First-principles data

## Cs$_{2}$GaSb$_{2}$ (space group Pnma, no. 62)
r2SCAN+rVV10 results
mass per unit volume: 4.60 g cm⁻³
E$_{hull}$ (compound itself excluded from the hull): -63 meV atom⁻¹
cohesion energy: 2.62 eV per atom

## Fe$_{4}$Ru$_{4}$AlSi$_{7}$ (space group P$\bar{4}$3m, no. 215)
r²SCAN results
mass per unit volume: 7.72 g cm⁻³
E$_{hull}$ (compound itself excluded from the hull): 72 meV atom⁻¹
cohesion energy: 5.44 eV per atom
N(E$_{F}$): 0.14 per eV per atom

## GaAlN$_{2}$ (space group P3m1, no. 156)
r²SCAN results
mass per unit volume: 4.75 g cm⁻³
E$_{hull}$ (compound itself excluded from the hull): 8 meV atom⁻¹
cohesion energy: 5.14 eV per atom

## Zr2O3S (space group Pca21)
r²SCAN results
mass per unit volume: 5.74 g cm⁻³
E$_{hull}$ (compound itself excluded from the hull): 44 meV atom⁻¹
cohesion energy: 7.04 eV per atom

## Co$_{2}$Ga$_{2}$GeO$_{8}$ (space group C2/m, no. 12), without spin polarization
r2SCAN+U results
mass per unit volume: 5.95 g cm⁻³

## Er$_{2}$W$_{3}$O$_{12}$ (space group Ia$\bar{3}$d, no. 230)
PBE0 results
mass per unit volume: 5.53 g cm⁻³
E$_{hull}$ (compound itself excluded from the hull): 58 meV atom⁻¹

## Mn$_{4}$Al$_{3}$Si$_{5}$ (space group P4mm, no. 99)
r²SCAN results
mass per unit volume: 5.17 g cm⁻³
E$_{hull}$ (compound itself excluded from the hull): 46 meV atom⁻¹
cohesion energy: 4.17 eV per atom
N(E$_{F}$): 0.19 per eV per atom

## NbW$_{2}$C$_{3}$ (space group P$\bar{6}$m2, no. 187)
GGA-PBEsol results
mass per unit volume: 13.19 g cm⁻³
E$_{hull}$ (compound itself excluded from the hull): 87 meV atom⁻¹
N(E$_{F}$): 0.29 per eV per atom